tetragonal Y₃Au₂(100) (#127), 8.0 Å film by LDA → vacuum work function 3.65 eV
monoclinic NaAgN₂O₄ (#8), substitutional C on the N site (C_{N}) (site 2 of 2), 25% C by GGA-PBE → unit-cell parameter a 8.348 Å, b 3.681 Å, lattice parameter c 8.352 Å, average distance from the dopant site to its 2 nearest neighbors 1.242 Å, volumetric strain based on volume per atom 4.365 %
monoclinic Se (#5), substitutional Sb dopant (Sb_{Se}) (site 2 of 2), under +2% of biaxial strain in the (11-20) plane, 1 in 24 by GGA-PBEsol → unit-cell parameter a 7.172 Å, b 3.995 Å, lattice parameter c 5.238 Å, average distance from the dopant site to its 2 nearest neighbors 2.690 Å, volumetric strain based on volume per atom 1.328 %
W2Mo2S7Te (P3m1), P substituting for S (site 1 of 7), 1 in 21 by r2SCAN+rVV10 → calculated energy of the lowest unoccupied state relative to the highest occupied state 0.000 eV
monoclinic ordered Na₀.₅Li₀.₅S(010) (#12), 11.4 Å film by LDA (remark: doubtful: it includes the strain energy of another functional's geometry) → surface energy γ 0.61 J m-2
rhombohedral TaCu(112̄0) (#166), 5.5 Å film by GGA-PBEsol → average distance from each atom to its closest neighbor 2.547 Å, film thickness t from the outermost nuclear positions 3.873 Å, shortest interatomic contact 2.493 Å
tetragonal LiCu₂VS₄ (#111) by BLYP → hole effective mass (harmonic mean over directions) 0.926 m₀
trigonal TaWC (#156), substitutional B on the C site (B_{C}), 1 in 9 by GGA-PBEsol → ΔE_sub -0.01 eV
Cd4Te3S (P-43m) by GGA-PBEsol → unit-cell parameter a 6.327 Å, theoretical density 5.668 g cm⁻³, average distance from each atom to its closest neighbor 2.659 Å, S–neighbour distance averaged over the 4 closest atoms 2.575 Å
orthorhombic GaSBr (#59), substitutional I on the Br site (I_{Br}), 1 in 8 by HSE06@PBE → calculated widest DOS gap near the Fermi level EF 2.153 eV, calculated energy of the lowest unoccupied state relative to the highest occupied state 2.153 eV
hexagonal LiPt₂Sn (#194), substitutional Ni on the Li site (Ni_{Li}), 1 in 8 by GGA-PBE → DOS within ~0.4 eV of EF 0.506 states/eV per atom
rhombohedral ordered PbS₀.₅Se₀.₅ (#166), substitutional P on the S site (P_{S}), 25% P by revPBE (remark: doubtful) → total magnetization of the cell 0.000 μB, max. atomic spin moment ms 0.000 μB
trigonal MgCd₂S₂Se(112̄0) (#156), 6.3 Å film by GGA-PBE → surface energy γ 0.40 J m-2
WSiC2 (R3m), Sb substituting for Si, 1 in 7 by GGA-PBEsol → unit-cell parameter a 3.110 Å, lattice parameter c 17.00 Å, average distance from the dopant site to its 4 nearest neighbors 2.132 Å, volumetric strain based on volume per atom 2.847 %
rhombohedral ordered AlP₀.₅As₀.₅ (#160) by RPBE → ε∞ (isotropic average) 8.529, zero-frequency electronic refractive index (directional average) 2.920, linear birefringence (e-ray index minus o-ray index) 0.000
WS2, Te substituting for S in a sheet, 1 in 24 by r²SCAN (remark: doubtful) → VBM depth below vacuum 5.89 eV